Calculated properties

With HSE, we obtain for conduction electrons in NaHoSe2 (R-3m) a Seebeck coefficient at 300 K (doping 1e+18 per cm³) of -520 μV/K, a Seebeck coefficient at 300 K (doping 1e+19 per cm³) of -323 μV/K, a Seebeck coefficient at 300 K (doping 1e+20 per cm³) of -144 μV/K and a Seebeck coefficient at 300 K (doping 1e+21 per cm³) of -38 μV/K.
With r²SCAN with spin–orbit coupling, we obtain for electrons in Ag2In2Te3Se (C2) (remark: The undoped crystal's own electrons and holes change the coefficient by 10 μV/K or more up to 10¹⁸ per cm³ at 900 K, and the second set's often at heavier doping and lower temperature too. Those values hang on the gap, and on giving electrons and holes the same relaxation time. r2SCAN usually makes a gap too narrow. HSE06 gives these bands a gap of 0.79 eV) a Seebeck coefficient at 300 K (doping 1e+18 per cm³) of -156 μV/K and a Seebeck coefficient at 300 K (doping 1e+19 per cm³) of -52 μV/K.
With r²SCAN with spin–orbit coupling, we obtain for conduction electrons in lanthanum calcium oxyborate (Ca4LaO(BO3)3) (Cm) a Seebeck coefficient at 300 K (doping 1e+18 per cm³) of -524 μV/K, a Seebeck coefficient at 300 K (doping 1e+19 per cm³) of -332 μV/K, a Seebeck coefficient at 300 K (doping 1e+20 per cm³) of -174 μV/K and a Seebeck coefficient at 300 K (doping 1e+21 per cm³) of -39 μV/K.
Calculations on holes in CaScAlSiO6 (C2) with r²SCAN with spin–orbit coupling (remark: The holes are so heavy that they may hop rather than move in bands, which the calculation assumes) yield a Seebeck coefficient at 300 K (doping 1e+18 per cm³) of 757 μV/K, a Seebeck coefficient at 300 K (doping 1e+19 per cm³) of 558 μV/K, a Seebeck coefficient at 300 K (doping 1e+20 per cm³) of 361 μV/K and a Seebeck coefficient at 300 K (doping 1e+21 per cm³) of 167 μV/K.